With HSE06, we obtain for the Ta-Nb-Mo compound TaNb2Mo5 (Fmmm, #69) a theoretical bandgap energy of 0.00 eV. Calculations on the (100) surface of Hf-Pd-Cu compound HfPd2Cu (I4/mmm, #139) (5.9 Å slab) with PBEsol yield a vacuum work function of 4.35 eV.